Simulation summary

Calculations on Ba3Ge4Si2 in C2/m with DFT (r2SCAN) yield a mean interband ε2 from 800 to 2500 nm of 10.
Calculations on MoNiPt in Imm2 with DFT (r2SCAN) yield a mean interband ε2 from 800 to 2500 nm of 47.
Calculations on Sr2Ru2Ge2C in C2/m with DFT (r2SCAN) yield a mean interband ε2 from 800 to 2500 nm of 16.
With DFT (r2SCAN), we obtain for LaNiAsN in P4/nmm a mean interband ε2 from 800 to 2500 nm of 9.3.
Calculations on TaFeRh2 in P4/mmm with DFT (r2SCAN) yield a mean interband ε2 from 800 to 2500 nm of 19.
Calculations on Hf4GaC2Se in P-6m2 with DFT (r2SCAN) yield a mean interband ε2 from 800 to 2500 nm of 28.
With DFT (r2SCAN), we obtain for Mo2CuAl5 in P4/mmm a mean interband ε2 from 800 to 2500 nm of 9.6.
Calculations on Y2Cu4GeSi3 in P-4m2 with DFT (r2SCAN) yield a mean interband ε2 from 800 to 2500 nm of 24.
With r2SCAN+rVV10, we obtain for Sr7Bi3N2 in Cmmm a mean interband ε2 from 800 to 2500 nm of 4.2.
With DFT (r2SCAN), we obtain for RhPtGe2 in Pmc21 a mean interband ε2 from 800 to 2500 nm of 14.
With r2SCAN+rVV10, we obtain for Ba2InBiP in P21/m a mean interband ε2 from 800 to 2500 nm of 5.0.
Calculations on PrIrIn5 in P4/mmm with DFT (r2SCAN) yield a mean interband ε2 from 800 to 2500 nm of 29.
With DFT (r2SCAN), we obtain for Ti2CoPd in P4/mmm a mean interband ε2 from 800 to 2500 nm of 35.
Calculations on Ti4CSb2 in Pbam with DFT (r2SCAN) yield a mean interband ε2 from 800 to 2500 nm of 28.
Calculations on BaAu9Sb2 in R-3m with DFT (r2SCAN) yield a mean interband ε2 from 800 to 2500 nm of 42.
Calculations on ZrNi2Si2 in I4/mmm with DFT (r2SCAN) yield a mean interband ε2 from 800 to 2500 nm of 18.
Calculations on Rh3PtGa in C2/c with DFT (r2SCAN) yield a mean interband ε2 from 800 to 2500 nm of 84.
With DFT (r2SCAN), we obtain for YAlGe in Cmcm a mean interband ε2 from 800 to 2500 nm of 24.
Calculations on Ca2PtSn3 in Fmmm with DFT (r2SCAN) yield a mean interband ε2 from 800 to 2500 nm of 20.
Calculations on LaFe2Ga2C in P4/mmm with DFT (r2SCAN) yield a mean interband ε2 from 800 to 2500 nm of 32.
With DFT (r2SCAN), we obtain for Nb2Pd9Sb in P4/mmm a mean interband ε2 from 800 to 2500 nm of 48.
Calculations on Th3BSe2 in C2/m with r2SCAN+rVV10 yield a mean interband ε2 from 800 to 2500 nm of 29.
Calculations on NbFeNi2 in I4/mmm with DFT (r2SCAN) yield a mean interband ε2 from 800 to 2500 nm of 33.
With DFT (r2SCAN), we obtain for Ti4Rh3Pt2 in C2/m a mean interband ε2 from 800 to 2500 nm of 45.